First-principles data

In_Al point defect close to the interface of amorphous Al2O3 on amorphous InGaZn4O7, distance to interface 1 = 0.2 Å, in a-InGaZn4O7, O coordination number 5 | DFT-r2SCAN (remark: one site in one model; shallow levels aren't counted) | charge state stable throughout the band gap of amorphous InGaZn4O7: 0.00 e
oxygen vacancy near the a-HfO2/a-InGaZn4O7 interface, distance to interface 1 = 5.4 Å, in a-HfO2, Hf coordination number 3 | DFT-r2SCAN (remark: one site in one model; shallow levels aren't counted; the defect moves or rebonds away from this site; a lower structure may be missing) | charge state stable throughout the band gap of amorphous InGaZn4O7: 2 e